Simulation summary

## As DB [one Al, one Ga, one In back-bonded] near the Al2O3/As-terminated In0.5Ga0.5As(001) interface, 1.0 Å into the In0.5Ga0.5As from interface 2, the lower As-terminated (001) face of In0.5Ga0.5As against Al2O3, total charge 0, reaction: As-H + H′2 → As-H′ + HH′
HSE06 results
remark: one path at one site in one model; an end point may not be fully relaxed; the path dips below its end; not checked against measurements
reaction energy ΔE_r (E_FS − E_IS): 0.00 eV

## V_O near the a-SiO₂/a-InGaZnO₄ interface, model 2, 1.8 Å into the amorphous SiO2 from interface 1, total charge +1, reaction: among the atoms of Si-H-Si, a step that breaks In-O, In-O, Zn-O, O-Si and Si-H and forms In-O, In-O, Si-Si and O-H
HSE06 results
remark: one path at one site in one model; the products have a lower arrangement; not checked against measurements
reaction energy ΔE_r (E_FS − E_IS): 1.77 eV

## regular Ga-O bond near the interface of amorphous Al2O3 on β-Ga2O3(-201), 1.8 Å into the β-Ga2O3 from interface 1, total charge 0, reaction: Ga-O + H2 → Ga-H + H-O
HSE06 results
remark: one path at one site in one model; the reactants have a lower arrangement; the products have a lower arrangement; not checked against measurements
reaction energy ΔE_r (E_FS − E_IS): 0.91 eV

## a regular O atom near the interface of amorphous Al2O3 on amorphous InGaZn4O7, 1.0 Å into the amorphous InGaZn4O7 from interface 1, total charge +1, reaction: among the atoms of O-H, a step that breaks Zn-O and O-H and forms In-O and O-H
HSE06 results
remark: one path at one site in one model; not checked against measurements
reaction energy ΔE_r (E_FS − E_IS): 0.69 eV

## near-interface V_S, amorphous Al₂O₃ on 1L MoS₂, 1.5 Å into the monolayer MoS2 from interface 1, total charge 0, reaction: the S vacancy + H2 → 2 H on its cations
HISS results
remark: one path at one site in one model; not checked against measurements
reaction energy ΔE_r (E_FS − E_IS): -0.52 eV

## an O vacancy near the interface of amorphous Al2O3 on amorphous In3GaZn2O8, 1.4 Å into the amorphous Al2O3 from interface 2, total charge +2, reaction: H in the O vacancy + H on a nearby anion → the vacancy + H2
HISS results
remark: one path at one site in one model; the reactants have a lower arrangement; the products have a lower arrangement; not checked against measurements
reaction energy ΔE_r (E_FS − E_IS): 0.83 eV

## near-interface Ga dangling bond backed by three N, Si₃N₄ on the polar faces of Al₀.₂₅Ga₀.₇₅N, 0.6 Å into the Al0.25Ga0.75N from interface 1, the metal face, (0001), of Al0.25Ga0.75N against Si3N4, total charge 0, reaction: Ga• + H2 → Ga-H + H
HSE06 results
remark: one path at one site in one model; the released atom ends up bonded, not free; an end point may not be fully relaxed; the path dips below its start; not checked against measurements
reaction energy ΔE_r (E_FS − E_IS): 0.26 eV

## threefold-coordinated Si with two O and one Si neighbours and an unpaired dangling bond, near the SiO₂/Si(001) interface (model 2), 0.9 Å into the amorphous SiO2 from interface 1, total charge 0, reaction: Si-H → bare Si + H on a nearby anion
RPBE results
remark: one path at one site in one model; the same calculation in HSE06 missed its lab check
reaction energy ΔE_r (E_FS − E_IS): 2.33 eV

## near-interface trivalent silicon (two Si back bonds, one O back bond), HfO₂/SiO₂ bilayer on Si(001), 0.5 Å into the Si from interface 4, the lower (001) face of Si against SiO2, total charge 0, reaction: among the atoms of Si-H + HF, a step that breaks Si-H, O-H and Hf-F and forms Si-F, Hf-H and H-H
r²SCAN+rVV10 results
remark: one path at one site in one model; the start differs between HSE06 and r2SCAN; not checked against measurements
reaction energy ΔE_r (E_FS − E_IS): -0.96 eV

## an O vacancy near the interface of amorphous HfO2 on amorphous InGaZn4O7, 0.9 Å into the amorphous InGaZn4O7 from interface 2, total charge 0, reaction: the O vacancy + H2 → 2 H on its cations
HISS results
remark: one path at one site in one model; an end point may not be fully relaxed; not checked against measurements
reaction energy ΔE_r (E_FS − E_IS): -0.55 eV

## O vacancy close to the Si(001)/Si₄O₅N₂ interface, 4.7 Å into the amorphous Si4O5N2 from interface 1, total charge 0, reaction: among the atoms of Si-Si + a free H atom, a step that forms Si-H
r²SCAN results
remark: one path at one site in one model; the start was held apart, and is no minimum; not checked against measurements
reaction energy ΔE_r (E_FS − E_IS): -3.01 eV

## O vacancy near the amorphous HfO₂/amorphous In₂O₃ interface, 1.0 Å into the amorphous HfO2 from interface 1, total charge +2, reaction: among the atoms of H in the O vacancy + H on a nearby anion, a step that breaks In-H, Hf-H and O-H and forms In-H, Hf-H and O-H
HSE06 results
remark: one path at one site in one model; not checked against measurements
reaction energy ΔE_r (E_FS − E_IS): 0.00 eV

## N dangling bond (backed by three Ga) near the interface of SiO₂ on the polar faces of GaN, 1.0 Å into the GaN from interface 2, the N face, (000-1), of GaN against SiO2, total charge 0, reaction: among the atoms of N-H + H′2, a step that breaks H-H and forms N-H and Si-H
HISS results
remark: one path at one site in one model; not checked against measurements
reaction energy ΔE_r (E_FS − E_IS): -0.04 eV

## near-interface Si dangling bond with two C and one N back-bonds at nitrided SiO2 on 4H-SiC(11-20), 0.6 Å into the 4H-SiC from interface 1, total charge 0, reaction: Si-F + H2O → Si-OH + HF
HISS results
remark: one path at one site in one model; an end point may not be fully relaxed; the path dips below its start; the reactants have a lower arrangement; not checked against measurements
reaction energy ΔE_r (E_FS − E_IS): 0.79 eV

## Si DB backed by three Si atoms near the Si(001)/HfO₂ interface, 0.6 Å into the Si from interface 1, the upper (001) face of Si against HfO2, total charge 0, reaction: among the atoms of Si• + HF, a step that breaks Si-Si, Hf-F and O-H and forms Si-F, Si-H and O-Hf
HISS results
remark: one path at one site in one model; an end point may not be fully relaxed; the path dips below its end; not checked against measurements
reaction energy ΔE_r (E_FS − E_IS): -0.09 eV

## Si dangling bond (backed by two O and one Ge) near the interface of SiO2 on Ge(001), 1.1 Å into the amorphous SiO2 from interface 2, total charge 0, reaction: Si-H → bare Si + H in a nearby bond
RPBE results
remark: one path at one site in one model; the same calculation in HSE06 missed its lab check
reaction energy ΔE_r (E_FS − E_IS): 2.18 eV

## a regular Hf-O bond near the interface of amorphous HfO2 on amorphous In3GaZn2O8, 1.7 Å into the amorphous HfO2 from interface 1, total charge 0, reaction: among the atoms of Hf-O + H2, a step that breaks Zn-O and H-H and forms In-H, Zn-O and O-H
HSE06 results
remark: one path at one site in one model; not checked against measurements
reaction energy ΔE_r (E_FS − E_IS): -0.23 eV

## an O vacancy near the interface of amorphous HfO2 on amorphous InGa3Zn2O8, 5.5 Å into the amorphous HfO2 from interface 2, total charge 0, reaction: the O vacancy + H2 → 2 H on its cations
HSE06 results
remark: one path at one site in one model; the start was held apart, and is no minimum; the H2 is bound to the site; may include a change elsewhere in the stack; the path dips below its start; not checked against measurements
reaction energy ΔE_r (E_FS − E_IS): -2.18 eV

## a Ga dangling bond (backed by three N) near the interface of Si3N4 on the polar faces of GaN, 0.6 Å into the GaN from interface 1, the Ga face, (0001), of GaN against Si3N4, total charge 0, reaction: Ga-H → bare Ga + H on a nearby anion
HSE06 results
remark: one path at one site in one model; not checked against measurements
reaction energy ΔE_r (E_FS − E_IS): 1.27 eV

## normal Hf-O bond near the interface of a-HfO₂ on a-SiO₂, 2.1 Å into the amorphous HfO2 from interface 1, total charge 0, reaction: among the atoms of Hf-O + NH3, a step that breaks Hf-O, Hf-O, Hf-O, Hf-O, Hf-O, Hf-O, Hf-O and N-H and forms Hf-O, Hf-N, Hf-O and O-H
HSE06 results
remark: one path at one site in one model; an end point may not be fully relaxed; not checked against measurements
reaction energy ΔE_r (E_FS − E_IS): 2.48 eV

## a regular Si-O bond near the interface of amorphous La2O3 on amorphous SiO2, 2.7 Å into the amorphous SiO2 from interface 1, total charge 0, reaction: Si-O + a free H atom → Si• + H-O
HSE06 results
remark: one path at one site in one model; an end point may not be fully relaxed; may include a change elsewhere in the stack; the path dips below its end; not checked against measurements
reaction energy ΔE_r (E_FS − E_IS): -0.29 eV

## Si dangling-bond defect (nearest neighbors: two O, one Si) near the Si₀.₇₅Ge₀.₂₅(110)/SiO₂ interface with the Si₀.₇₅Ge₀.₂₅ epitaxially strained to Si, 1.4 Å into the amorphous SiO2 from interface 1, total charge 0, reaction: Si• + NH3 → Si-NH2 + H
RPBE results
remark: one path at one site in one model; the released atom ends up bonded, not free; an end point may not be fully relaxed; the path dips below its end; not checked against measurements
reaction energy ΔE_r (E_FS − E_IS): -0.42 eV

## an O vacancy near the interface of amorphous Al2O3 on amorphous InGa3Zn2O8, 2.3 Å into the amorphous InGa3Zn2O8 from interface 2, total charge +2, reaction: H in the O vacancy + H on a nearby anion → the vacancy + H2
r²SCAN results
remark: one path at one site in one model; the H2 is bound to the site; the end is hardly a minimum; the reactants have a lower arrangement; not checked against measurements
reaction energy ΔE_r (E_FS − E_IS): 1.47 eV

## vacant O site near the interface of orthorhombic-phase Hf₀.₅Zr₀.₅O₂(100) on amorphous SiO₂, 1.8 Å into the orthorhombic Hf0.5Zr0.5O2 from interface 1, total charge 0, reaction: the O vacancy + H2 → 2 H on its cations
HSE06 results
remark: one path at one site in one model; an end point may not be fully relaxed; the path dips below its end; not checked against measurements
reaction energy ΔE_r (E_FS − E_IS): -1.10 eV